Calculated properties

thermal atomic layer deposition of Ru on Ru(10-11) using RuCp2 and CH3OH (doses: 10 Pa for 2 s then 100 Pa for 10 s, with 5 s purges) was studied in a mean-field microkinetic model on r2SCAN+rVV10//rev-vdW-DF2 (worse than guessing on published processes) (remark: this model missed its lab check; the model has no sink for the precursor's carbon, so any that stays limits growth; no growth of Ru, with solid C favoured; that may be false, as this functional puts deposition too far uphill), where its net Ru growth per cycle (100 °C) equals 0.00 atoms/nm², its net Ru growth per cycle (200 °C) equals 0.00 atoms/nm², its net Ru growth per cycle (300 °C) equals 0.00 atoms/nm² and its net Ru growth per cycle (400 °C) equals 0.00 atoms/nm².

Within a mean-field microkinetic model on rev-vdW-DF2 (worse than guessing on published processes), thermal ALD of RuAl on Al-terminated RuAl(100) from Ru(tmm)(CO)3, then AlH(CH3)2 (doses: 10 Pa for 2 s then 100 Pa for 10 s, with 5 s purges, tmm: trimethylenemethane) (remark: this model missed its lab check; growth from the precursor alone may be false; the model has no sink for the precursor's carbon, so any that stays limits growth; the cycles deposit an excess of the co-reactant's metal, with solid Al2O3 favoured; the co-reactant alone keeps depositing its own metal) is found to have a net Ru growth per cycle (300 °C) of 0.10 atoms/nm².